First-principles data

Within r²SCAN, PdRuZrSc (F$\bar{4}$3m) is found to have a reflectance at 450 nm of 42 %, a reflectance at 550 nm of 46 %, a reflectance at 633 nm of 48 % and a reflectance at 650 nm of 51 %.
C$_5$H$_7$NO$_3$ (Fdd2) was studied in r2SCAN+rVV10 shifted to the HSE06 gap, where its n(0) equals 1.65, its ion-clamped dielectric constant equals 2.72, its refractive index at 589 nm equals 1.68, its long-wavelength birefringence equals 0.225, its 589 nm birefringence equals 0.249 and its Abbe number equals 32.
Within r2SCAN+rVV10, Tl2Ag2HfTe4 (C2/m) is found to have an effective mass of electrons of 0.35 m_e.
Within r²SCAN, In$_2$La$_6$O (Fm$\bar{3}$m) is found to have a shortest La–O distance of 2.53 Å and a shortest La–In distance of 3.63 Å.
Within r2SCAN+U shifted to the HSE06 gap, Fe$_3$Mn$_2$Li$_5$O$_{10}$ (P$\bar{1}$) is found to have a calculated absorption edge offset above E$_g$ of 0.14 eV, an energy at which direct absorption first reaches 10 per micrometre of 3.88 eV, an absorption coefficient at 589 nm from direct transitions of 0.00 per μm and an ideal solar conversion efficiency of a 0.5 micron thick PV cell without phonon-assisted absorption of 7.1 %.
Within r²SCAN, SrNi3Zn6 (R3m) is found to have a reflectance at 450 nm of 58 %, a reflectance at 550 nm of 56 %, a reflectance at 633 nm of 58 % and a reflectance at 650 nm of 59 %.
CaPd2Cu3 (P6/mmm) was studied in r²SCAN, where its Fermi-level DOS projected onto Ca 3d orbitals (per eV per Ca atom) equals 0.19, its Fermi-level DOS projected onto Pd 4d orbitals (per eV per Pd atom) equals 0.17 and its Fermi-level DOS projected onto Cu 3d orbitals (per eV per Cu atom) equals 0.093.
BiAgSrF$_6$ (P4$_2$nm) was studied in r2SCAN shifted to the HSE06 gap+SOC, where its ordinary index n$_o$ at 589 nm (E ⊥ c) equals 1.60 and its n$_c$(589 nm) equals 1.64.
Fe2CoRhP2 (Pmc21) was studied in r²SCAN, where its magnetization M equals 0.64 μB per atom.
Within r2SCAN+rVV10, PbAg$_2$Cs$_3$Br$_9$ (P$\bar{3}$m1) is found to have a 6p-projected electron count per Pb site in the occupied bands of 1.6, a 4p-projected electron count per Br site in the occupied bands of 5.5 and an occupied Br 4p band center relative to the Fermi level of -2.07 eV.
Within r²SCAN, PdNiLaSbAs (P4/nmm) is found to have a Fermi-level DOS projected onto As 4s orbitals (per eV per As atom) of 0.019 and a Fermi-level DOS projected onto As 4p orbitals (per eV per As atom) of 0.42.
Na$_2$Cu$_2$Si$_4$O$_{11}$·2H$_2$O (P$\bar{1}$) was studied in r2SCAN shifted to the HSE06 gap, where its n(589 nm) at 46° from c equals 1.55, its principal refractive index at 589 nm (39° from a) equals 1.61 and its n (λ = 589 nm, E at 5° to b) equals 1.62.
SrCa7Mn7TiO23 (P1) was studied in r2SCAN+U, where its volume equals 11.0 Å³/atom.
Within r2SCAN shifted to the HSE06 gap, Os$_2$NbTaLi$_2$Si$_2$ (P$\bar{4}$m2) is found to have a n(0) of 4.26, an ion-clamped dielectric constant of 18.1, a refractive index at 589 nm of 5.83, a long-wavelength birefringence of 0.002, a 589 nm birefringence of 0.014 and an energy at which direct absorption first reaches 1 per micrometre of 2.19 eV.
Within r²SCAN, SrRuIn4 (Cmcm) is found to have a ρ × λ (worst axis) of 19.9 ×10⁻¹⁶ Ω m².
Within r2SCAN+rVV10, CsNiPaTe3 (P21/m) is found to have an average QTAIM charge of Cs of 0.77 e, an average QTAIM charge of Ni of -0.10 e, an average QTAIM charge of Pa of 1.80 e and an average QTAIM charge of Te of -0.82 e.